First-principles data

Formula	Space group	Case	Functional	Remark	Result
Co2HfSi2	I4/mmm, no. 139	-	BLYP	-	density of states within about 0.4 eV of the Fermi energy 0.556 states/eV per atom
Ta7Mo	C2/m, no. 12	Hf atom occupying a Ta lattice site (next to 8 Ta), substitution level 1/28	HISS	-	density of states within about 0.4 eV of the Fermi energy 0.864 states/eV per atom
HfCrPt6	P4/mmm, no. 123	Y atom occupying a Hf lattice site, substitution level 1/4	HSE12s	-	density of states within about 0.4 eV of the Fermi energy 0.416 states/eV per atom; spin polarization near the Fermi level -17.70 %; net spin magnetic moment per cell 19.93 μ_B; highest spin magnetic moment among all atomic sites 3.572 μ_B
ScFe2CP	Cmcm	-	PBEsol	-	density of states within about 0.4 eV of the Fermi energy 0.594 states/eV per atom
ScFeAl2	P4/mmm, no. 123	neutral Sc-on-Al antisite, 32-atom supercell	HSE06	-	density of states within about 0.4 eV of the Fermi energy 0.356 states/eV per atom; spin polarization near the Fermi level 15.28 %; net spin magnetic moment per cell 20.87 μ_B; highest spin magnetic moment among all atomic sites 2.470 μ_B
PtAu	R-3m, no. 166	-	r2SCAN	-	density of states within about 0.4 eV of the Fermi energy 0.622 states/eV per atom
Au6Ag	P4/mmm, no. 123	Ni atom occupying an Au lattice site (12-fold site), substitution level 1/24	r2SCAN+SOC	-	density of states within about 0.4 eV of the Fermi energy 0.365 states/eV per atom
Y4In2O	I4/mmm	-	r2SCAN	-	density of states within about 0.4 eV of the Fermi energy 0.475 states/eV per atom
TiMo3S7Se	Pm	neutral S vacancy (site 7 of 7), 24-atom cell	r2SCAN	-	density of states within about 0.4 eV of the Fermi energy 0.365 states/eV per atom
Nb4InSiC2	P-6m2, no. 187	neutral vacancy on the In sublattice, 32-atom supercell	r2SCAN+SOC	-	density of states within about 0.4 eV of the Fermi energy 0.465 states/eV per atom
GeSiC	Cm, no. 8	neutral vacancy on the Si sublattice (next to 2 C), 36-atom supercell	PBEsol	-	density of states within about 0.4 eV of the Fermi energy 0.167 states/eV per atom
ordered Sr0.25Ca0.75Mg	P4/mmm, no. 123	neutral Ca-on-Sr antisite, 32-atom supercell	r2SCAN	-	density of states within about 0.4 eV of the Fermi energy 0.795 states/eV per atom
ZrCuGe	P4/nmm, no. 129	-	HSE06	-	density of states within about 0.4 eV of the Fermi energy 0.314 states/eV per atom
Sn3Ge4Si5	Pm, no. 6	As atom occupying a Ge lattice site (next to 2 Ge and 2 Si), substitution level 1/8	LDA	-	density of states within about 0.4 eV of the Fermi energy 0.141 states/eV per atom
YbPdPb	P-62m	Au substituting for Pd (next to 3 Pb and 6 Yb), 11.1% Au	HSE06	-	density of states within about 0.4 eV of the Fermi energy 0.440 states/eV per atom
Ti2VC	P63/mmc, no. 194	neutral vanadium-on-Ti antisite, 32-atom supercell	r2SCAN+rVV10	doubtful: the cells may differ in a second way, such as a distortion that only some of them made, so their differences needn't come from the stated change	density of states within about 0.4 eV of the Fermi energy 0.905 states/eV per atom
Y2IrPt3Al4	P-4m2, no. 115	La atom occupying an Y lattice site, substitution level 1/8	HSE06	-	density of states within about 0.4 eV of the Fermi energy 0.446 states/eV per atom
Au4InSi	P-1, no. 2	-	SG4	-	density of states within about 0.4 eV of the Fermi energy 0.329 states/eV per atom
AuAl	Pnma	Zn substituting for Al, 12.5% Zn	HSE06	-	density of states within about 0.4 eV of the Fermi energy 0.198 states/eV per atom
NbB3	C2/c	-	PBEsol	-	density of states within about 0.4 eV of the Fermi energy 0.243 states/eV per atom
ordered CaPd2Sn0.5Ge1.5	P-4m2, no. 115	-	optB88-vdW	-	density of states within about 0.4 eV of the Fermi energy 0.497 states/eV per atom
face-centered tetragonal indium	-	-	HISS	-	density of states within about 0.4 eV of the Fermi energy 0.403 states/eV per atom
CaCu2Bi2O4Se2	I4/mmm, no. 139	-	r2SCAN+D3(BJ)	-	density of states within about 0.4 eV of the Fermi energy 0.499 states/eV per atom
VTa2NbC4	R-3m, no. 166	Mo atom occupying a Nb lattice site, substitution level 1/4	r2SCAN+rVV10	-	density of states within about 0.4 eV of the Fermi energy 0.367 states/eV per atom
YAuSi	P63mc, no. 186	neutral vacancy on the Si sublattice, 24-atom supercell	WC	-	density of states within about 0.4 eV of the Fermi energy 0.490 states/eV per atom
NbCo2Al3	P4/mmm, no. 123	Zn atom occupying an Al lattice site (8-fold site), substitution level 1/12	LDA	-	density of states within about 0.4 eV of the Fermi energy 0.512 states/eV per atom
TaPdZn2	P4/mmm, no. 123	neutral Zn-on-Ta antisite, 32-atom supercell	PBEsol	-	density of states within about 0.4 eV of the Fermi energy 0.463 states/eV per atom
BaNb7O9	P4/mmm, no. 123	Zn atom occupying a Nb lattice site (site 3 of 3), substitution level 1/14	HSE06	-	density of states within about 0.4 eV of the Fermi energy 0.184 states/eV per atom
La2AgBi	P4/mmm, no. 123	neutral Ag-on-Bi antisite, 32-atom supercell	PBEsol	-	density of states within about 0.4 eV of the Fermi energy 0.946 states/eV per atom
alpha-tantalum hemicarbide	-	Re atom occupying a Ta lattice site, substitution level 1/18	r2SCAN+D3(BJ)-ATM	-	density of states within about 0.4 eV of the Fermi energy 0.294 states/eV per atom
Mg3Au2Zn4	C2/m	Hg substituting for Zn (next to 2 Au, 6 Mg and 2 Zn), 1 in 16	vdW-DF3-opt1	-	density of states within about 0.4 eV of the Fermi energy 0.319 states/eV per atom
ordered Zr1.5Ti0.5NbN3	P1, no. 1	neutral O interstitial defect, 24-atom supercell	r2SCAN	-	density of states within about 0.4 eV of the Fermi energy 0.313 states/eV per atom